Simulation summary

r2SCAN+U shifted to the HSE06 gap run on Cs₃VF₆ in P2₁/c, #14 finished: long-wavelength index of refraction = 1.51, ε∞ = 2.27, index of refraction at 589 nm = 1.51, optical anisotropy Δn in the long-wavelength limit = 0.001, birefringence at 589 nm = 0.001, Abbe number = 79